Crystal & System & Theory & Remark & Result \\
\hline
amorphous SiO2 with one OH group to six Si (modelled as Si36O75H6) & reaction Si-OH + HF → Si-F + H2O of one molecule with one Si-OH bond, at one 1.61 Å bond picked as typical, with the attacked Si bonded to 4 O, and the leaving O to 1 H and 1 Si at an angle of 127° to the bond & r2SCAN+rVV10 & barely checked against measurements; the glass is a bond-switching model; probably about 0.2 eV too low, to judge by coupled cluster on molecules; the highest of 2 saddles & barrier height ΔE‡ relative to the infinitely separated molecule and glass 0.59 eV; activation energy relative to the molecule's lowest-energy state next to the bond 1.14 eV \\
a-MoO3 with 4.1 OH/nm² (Mo native oxide model) & reaction O-H* + Ru(EtCp)2 → O-Ru(EtCp)* + EtCpH (Ru(EtCp)2 = bis(ethylcyclopentadienyl)ruthenium), A = 1.46 nm² per cell & optB88-vdW//r2SCAN+rVV10 & r2SCAN+rVV10 missed its lab check on barriers; one patch of a glass that a learned potential made & ETS − E(separated reactants) -0.36 eV \\
amorphous Si3N4 with 4.3 NH2 and 4.3 NH per nm² & reaction N-H* + HfCl4 → N-HfCl3* + HCl at a full inhibitor layer of hexafluoroacetylacetone (enol) (bound by Hhfac + NH2* → C5HO2F6* + NH3; 1.7 per nm²), less one molecule per cell,, 1.16 nm² cell & ωB97M-V//r2SCAN+rVV10 & not checked against measurements; an unconfirmed saddle; its edge-sharing tetrahedra may be unusually reactive; one patch of a glass that a learned potential made; the slab has a lower form & ETS − E(separated reactants) -0.74 eV; energy barrier with respect to the adsorbed state 1.35 eV; change in transition-state energy due to the inhibitor (inhibited − uninhibited, most favorable site on each) 0.58 eV \\
amorphous TiO2 with 4.1×10¹⁴ OH/cm² & reaction [C6H6N]* + MoO2Cl2 → Cl* + [C6H6N]MoO2Cl at a full inhibitor layer of aniline (bound by aniline + OH* → C6H6N* + H2O; 2.7 per nm²), A = 1.46 nm² per cell & optB88-vdW//r2SCAN+rVV10 & not checked against measurements; an unconfirmed saddle; one patch of a glass that a learned potential made & ETS − E(separated reactants) -0.62 eV; energy barrier with respect to the adsorbed state 0.85 eV \\
clean TiN(100) surface & reaction Mo(PhEt)2 → Mo(PhEt)* + PhEt* (Mo(PhEt)2 = bis(ethylbenzene)molybdenum) at a full inhibitor layer of ethanol (bound by EtOH → C2H5O* + ½ H2; 6.7 per nm²), A = 1.78 nm² per cell & optB88-vdW//r2SCAN+rVV10 & not checked against measurements; a structure isn't fully relaxed; a surface atom is drawn up, over an unknown barrier; from a constrained structure, not a true saddle & ETS − E(separated reactants) 7.42 eV; change in transition-state energy due to the inhibitor (inhibited − uninhibited, most favorable site on each) 7.58 eV \\
bare Ru(0001) & reaction [C6H5N]H* + Ta(NMe2)5 → [C6H5N]Ta(NMe2)4* + HNMe2 (Ta(NMe2)5 = pentakis(dimethylamido)tantalum) at a full inhibitor layer of aniline (bound by aniline → C6H6N* + ½ H2; 1.9 per nm²), 1.57 nm² cell & optB88-vdW//r2SCAN+rVV10 & not checked against measurements & ETS − E(separated reactants) -0.06 eV; energy barrier with respect to the adsorbed state 1.17 eV; ΔE, separated reactants → adsorbed products -0.70 eV; reaction energy from the separated reactants to the separated products -0.39 eV \\
bare Mo(110) & reaction SiH2(NEt2)2 → C8H21N2Si* + H* (by C-H scission; SiH2(NEt2)2 = bis(diethylamino)silane), 1.12 nm² cell & rev-vdW-DF2//r2SCAN+rVV10 & r2SCAN+rVV10 missed its lab check on barriers & ETS − E(separated reactants) -2.58 eV \\
Cu2O(100) with 5.6 bridging OH per 100 Å² (model for the native oxide on copper) & reaction Hf(OtBu)4 → Hf(OtBu)3* + OtBu* (with further changes of bonds; Hf(OtBu)4 = tetrakis(tert-butoxo)hafnium), A = 1.43 nm² per cell & HSE06-D3(BJ)//r2SCAN+rVV10 & r2SCAN+rVV10 missed its lab check on barriers; crowded by its periodic images & ETS − E(separated reactants) -0.82 eV \\
FSG (SiOF) with 7 at.% F (modeled as Si36F8O68) & reaction Si-F + HF → Si-F + HF of one molecule with one Si-F bond, at one 1.58 Å bond picked for a low transition state, with the attacked Si bonded to F at 1.58, O at 1.60, O at 1.61 and O at 1.61 Å, and the leaving F to Si at 1.58 Å, the 2nd of 2 such & r2SCAN on r2SCAN+rVV10 geometries & barely checked against measurements; the glass is a bond-switching model; probably about 0.2 eV too low, to judge by coupled cluster on molecules & barrier height ΔE‡ relative to the infinitely separated molecule and glass 1.18 eV; activation energy relative to the molecule's lowest-energy state next to the bond 1.51 eV \\
bare (110) face of tungsten & reaction Mo(cht)(CO)3 → Mo(cht)(CO)2* + CO* (Mo(cht)(CO)3 = tricarbonyl(cycloheptatriene)molybdenum) at a full inhibitor layer of 3-hexyne (bound by hexyne → C6H9* + ½ H2; 3.4 per nm²), less one molecule per cell,, A = 1.48 nm² per cell & r2SCAN+rVV10 & not checked against measurements; from a constrained structure, not a true saddle; the top may be a constrained point on the way into the layer & ETS − E(separated reactants) -0.36 eV; change in transition-state energy due to the inhibitor (inhibited − uninhibited, most favorable site on each) 5.71 eV \\
porous OSG (SiCOH) with CH3/Si = 2/3 (Si27C18O45H54 cell) & reaction Si-O + HF → Si-F + H-O of one molecule with one Si-O bond, one site picked for a low-lying TS, d(Si–O) = 1.62 Å, ∠Si–O–Si = 136°, attacked Si bound to 3 O + 1 C, leaving O to 2 Si & PBE0-D3(BJ) on r2SCAN+rVV10 geometries & barely checked against measurements; the glass is a bond-switching model; probably about 0.2 eV too low, to judge by coupled cluster on molecules; the highest of 2 saddles & barrier height ΔE‡ relative to the infinitely separated molecule and glass 0.80 eV; activation energy relative to the molecule's lowest-energy state next to the bond 1.19 eV \\
SiOCH model surface of methylated a-SiO2 (2.8 Si-CH3/nm², 1.4 OH/nm²) & reaction O-H* + Ru(C6H6)(chd) → O-Ru(C6H6)(chd·H)* (Ru(C6H6)(chd) = (benzene)(1,3-cyclohexadiene)ruthenium) at a full inhibitor layer of (dimethylamino)trimethylsilane (bound by SiMe3(NMe2) + H* → SiC3H9* + C2H7N; 0.7 per nm²), A = 1.45 nm² per cell & r2SCAN+rVV10 & not checked against measurements; one patch of a glass that a learned potential made; the slab may have a lower form & ETS − E(separated reactants) 1.02 eV; energy barrier with respect to the adsorbed state 1.65 eV; change in transition-state energy due to the inhibitor (inhibited − uninhibited, most favorable site on each) 0.82 eV; ΔE, separated reactants → adsorbed products -0.12 eV \\
amorphous HfO2 with 6.7×10¹⁴ OH/cm² & reaction O-H* + HfCp(NMe2)3 → O-Hf(C5H5)(NMe2)2* + HNMe2 (HfCp(NMe2)3 = (cyclopentadienyl)tris(dimethylamido)hafnium) at a full inhibitor layer of methanethiol (bound by MeSH + OH* → CH3S* + H2O; 3.3 per nm²), A = 1.19 nm² per cell & rev-vdW-DF2//r2SCAN+rVV10 & not checked against measurements; a spectator ligand has slipped on or left its metal; one patch of a glass that a learned potential made; the top may be a constrained point on the way into the layer & ETS − E(separated reactants) 0.93 eV; energy barrier with respect to the adsorbed state 1.81 eV; change in transition-state energy due to the inhibitor (inhibited − uninhibited, most favorable site on each) 2.33 eV \\
amorphous Al2O3 with 7.2×10¹⁴ OH/cm² & reaction O-[C3H9Si]* + Mo(NMe2)4 → O-Mo(NMe2)3* + [C3H9Si]NMe2 (Mo(NMe2)4 = tetrakis(dimethylamido)molybdenum) at a full inhibitor layer of (dimethylamino)trimethylsilane (bound by SiMe3(NMe2) + H* → SiC3H9* + C2H7N; 2.7 per nm²), less one molecule per cell,, A = 1.11 nm² per cell & HSE06-D3(BJ)//r2SCAN+rVV10 & not checked against measurements; an unconfirmed saddle; one patch of a glass that a learned potential made; the slab has a lower form & ETS − E(separated reactants) 1.44 eV; energy barrier with respect to the adsorbed state 2.45 eV \\
amorphous Si44O66 (SiOₓ, x = 1.5) & reaction Si-O + H2O → Si-OH + H-O of one molecule with one Si-O bond, at one Si–O bond (1.65 Å) chosen for its low-lying transition state, where the attacked Si has 3 O and 1 Si neighbors and the leaving O has 2 Si neighbors and a bond angle of 121° & r2SCAN on r2SCAN+rVV10 geometries & barely checked against measurements; the glass is a bond-switching model; probably about 0.2 eV too low, to judge by coupled cluster on molecules; the highest of 2 saddles & barrier height ΔE‡ relative to the infinitely separated molecule and glass 0.79 eV; activation energy relative to the molecule's lowest-energy state next to the bond 1.14 eV \\
clean NiSi(010) (Pnma setting, b the shortest axis) & reaction RuO4 → RuO3* + O*, A = 1.13 nm² per cell & optB88-vdW//r2SCAN+rVV10 & r2SCAN+rVV10 missed its lab check on barriers; a higher saddle may lie on the way; a structure isn't fully relaxed; other bonds change too; the slab has a lower form & ETS − E(separated reactants) -6.97 eV; maximum activation energy from any minimum along the reaction path 0.02 eV \\